Computed values

(110)-oriented molybdenum with 3.6 × 10¹⁴ sulfur atoms/cm² added to its bare surface, recoil ejection of Mo from the surface, surface-normal outward recoil, E<sub>r</sub> = 8.081 eV, Mo with 10 Mo-Mo / 1 Mo-S bonds to the surface, 1.68 Å below the topmost atom, lateral cell 0.84 nm², 0 K, one trajectory / r2SCAN molecular dynamics / force pulling the Mo back (at 14.41 fs) 3.05 eV/Å / force pulling the Mo back (at 26.91 fs) 2.64 eV/Å / force pulling the Mo back (at 43.68 fs) 2.11 eV/Å / force pulling the Mo back (at 62.7 fs) 1.97 eV/Å / force pulling the Mo back (at 80.9 fs) 1.87 eV/Å / force pulling the Mo back (at 106.01 fs) 1.40 eV/Å
alpha-quartz germanium(IV) oxide, Al–Si defect pair (Al<sub>Ge</sub>–Si<sub>Ge</sub>), charge +1, spin 1, about C1 symmetry, nucleus: O with 1 Si at 1.60 Å and 1 Ge at 1.76 Å, 4.94 Å from the atom with the most spin / HSE06 / principal ¹⁷O hyperfine value (smallest in size) 1.61 MHz / principal ¹⁷O hyperfine value (middle in size) 1.72 MHz / principal ¹⁷O hyperfine value (largest in size) -15.4 MHz / core-polarization part of the isotropic ¹⁷O hyperfine coupling 4.63 MHz
a-SiO<sub>2</sub>-coated a-InGaZnO<sub>4</sub> (model structure 2), Si atom (bonded to 3 O at 1.59 to 1.60 Å and 1 F at 1.61 Å; bonded to the added F; 3.4 Å into the amorphous SiO2 from the interface) at an O vacancy with added 2 F (charge 0; 1.8 Å into the amorphous SiO2 from the interface) in a stack / PBEsol ΔSCF on HSE06 geometries (remark: atoms' shifts narrowly missed their lab check; one small model of the interface; the frozen core made Si's shifts 12% too large in test molecules) / core-level Si 2p binding-energy shift (relative to the same atom without the defect) 1.02 eV / initial-state part of the Si 2p shift (relative to the same atom without the defect) 0.83 eV / final-state (screening) part of the Si 2p shift (relative to the same atom without the defect) 0.19 eV
CH<sub>3</sub>CH(CH<sub>3</sub>)OH* → CH<sub>3</sub>CH(CH<sub>3</sub>)O* + H*, Ru(0001), 3.1 Me-amd nm⁻² precoverage, 1.59 nm² cell, Me-amd: N,N'-dimethylacetamidinate / harmonic transition-state theory on r2SCAN+rVV10//rev-vdW-DF2 (remark: the same calculation in rev-vdW-DF2 missed its lab check on clean surfaces' barriers; may be too fast, as any rise to the separated fragments isn't counted) / log10 of the forward rate constant in s⁻¹ (200 °C) 7.1 / log10 of the forward rate constant in s⁻¹ (300 °C) 7.8 / log10 of the forward rate constant in s⁻¹ (400 °C) 8.4 / log10 of the reaction probability per collision from the gas (300 °C, if the layer doesn't block it) -4.3
TS for P hopping inward at the stepped Rh(211) face, 1.4 P per nm², connecting the most stable surface site and the most stable site between 2.15 and 4.3 Å deep / rev-vdW-DF2 / vibrational frequency of P in the fixed host (lower of two modes across the path) 438 cm⁻¹ / vibrational frequency of P in the fixed host (higher of two modes across the path) 451 cm⁻¹
clean monoclinic ZrO<sub>2</sub>(-111) surface, surface Zr atom (bonded to 6 O and H; 1.4 Å below the adsorbate-free surface's top heavy atom) beside intact adsorbed SiHMe3, θ = 0.75 nm⁻² / PBEsol ΔSCF on r2SCAN+rVV10 geometries (remark: its lab check passed, but had no case like this; at best metastable, as a reacted form is lower; less sure for a transition metal in a compound) / core-level Zr 3d5/2 binding-energy shift (relative to the substrate's own line) -0.02 eV
Ga<sub>2</sub>O<sub>3</sub> monolayer in the α-In<sub>2</sub>Se<sub>3</sub> structural family, in a form that is polar, but stacked as AbBaC, on its own relaxed lattice / LDA (remark: not checked against measurements) / energy relative to the polar form 3.72 meV per 5-atom cell
reactant complex of the gas-phase ligand exchange Zr(N(CH3)2)4 + Al(CH3)3 → Zr(N(CH3)2)3(CH3) + Al(N(CH3)2)(CH3)2, singlet state / PW6B95-D3(BJ)//ωB97X-D3(BJ) (remark: not checked against measurements) / enthalpy at 298 K relative to the separated reactants -137.1 kJ/mol
an O vacancy holding one H in amorphous Sn-Zn oxide (Sn:Zn = 1:1), mean over sites, Fermi level at the conduction band minimum, against ½O2 and ½H2 / DD-PBE0 (remark: a learned potential made the glass; not checked against measurements; some of its traps are shallow in r2SCAN, and may ionise in a larger cell) / formation energy (charge -1) 3.72 eV
amorphous In-Zn oxide (In:Zn = 2:1), In atom (bonded to 5 O; to 6 O without the defect; 2.44 Å from the defect) at an O vacancy with one H 2.7 Å away (charge -1; as H on metal; the missing O was bonded to 3 In and 1 Zn; the metals nearest to the vacant site are In at 1.5 Å, In at 2.1 Å, Zn at 2.2 Å, In at 2.4 Å and In at 3.7 Å) / r²SCAN (remark: not checked against measurements; a learned potential made the glass; it may ionize in a larger cell; metals trap two of the electrons, and in HSE06 such forms are almost never as stable as charge +1; without the cell's charged background, about 0.2 eV higher per unit of positive charge; with the core hole its sign may differ) / initial-state In 1s binding-energy shift (relative to its element's mean in the defect-free film) 0.32 eV / initial-state In 1s binding-energy shift (relative to the same atom without the defect) 0.27 eV
cubic yttrium sesquioxide (#206), Cu substitutional on Y (Cu<sub>Y</sub>), charge +1, spin 1/2, on the Y site with 6 O at a mean 2.28 Å, about C1 symmetry, nucleus: Y with 6 O at 2.21 to 2.44 Å, 2.33 Å from the atom with the most spin / HSE06 (remark: hardly checked against measurements for such a metal; the isotropic part lacks core polarization) / isotropic ⁸⁹Y hyperfine coupling a 6.00 MHz / axial ⁸⁹Y hyperfine coupling b (A∥ = a + 2b) 0.19 MHz
2H-MoSe2 (P63/mmc), Bi on Mo's site / DD-RSH-CAM / distance from the Bi atom to its nearest neighbour, Se (charge +1) 2.72 Å / displacement of the Bi atom from the lattice site (charge +1) 0.06 Å / distance from the Bi atom to its nearest neighbour, Se (charge 0) 2.71 Å / displacement of the Bi atom from the lattice site (charge 0) 0.18 Å / distance from the Bi atom to its nearest neighbour, Se (charge -1) 2.72 Å / displacement of the Bi atom from the lattice site (charge -1) 0.24 Å
the gas-phase ion-pair formation e⁻ + FeCp(SiH3)(CO)2 → Fe(SiH3)(CO)2⁺ (rearranged) + Cp⁻ + e⁻ / PBE0-D3(BJ)//ωB97X-D3(BJ) (remark: not checked against measurements; the double hybrid and the other functionals disagree) / thermochemical threshold energy at 0 K 9.50 eV
the reaction AlH3(N(CH3)3)* → AlH3* + N(CH3)3* on Al-terminated Al3Ti(110) precovered with 6.4 I per nm², 1.4 nm² cell / RPBE//rev-vdW-DF2 (remark: the layer has a lower arrangement that the search missed; any barrier to entering the layer is left out; only an estimate, as no saddle converged) / energy of the transition state relative to the gas-phase reactant 0.70 eV
rupture of the silicon–carbon bond of the low-k organosilicate model compound Si(OH)<sub>3</sub>-CH<sub>3</sub> by the OH⁻ anion in an aqueous medium, associative pathway, 4 additional explicit waters, etchant concentration 1 mol/L / LC-ωPBE-D3(BJ)/SMD//B3LYP-D4 (remark: this method missed its lab check; the change with temperature is unreliable; B3LYP-D4 and ωB97M-V disagree, so the saddle may be misplaced) / log10 of the Eyring rate per bond in s⁻¹ (80 °C, 1 mol/L of etchant) -9.7
OH-terminated amorphous Ta<sub>2</sub>O<sub>5</sub> (4.7 OH nm⁻²), surface O atom (bonded to 2 Ta, and to Al of the adsorbate; 1.9 Å below the adsorbate-free surface's top heavy atom) beside the adsorbed product of the step O-H* + AlCl3 → O-AlCl2* + HCl, θ = 0.79 nm⁻² / r2SCAN on r2SCAN+rVV10 geometries (remark: one small patch, and a learned potential made the glass; the surface is metastable, as it has a lower form; the product may have lower forms) / Bader charge of O (ground state) -1.34 e / Bader charge of O (with the core hole, counting its charge) -0.81 e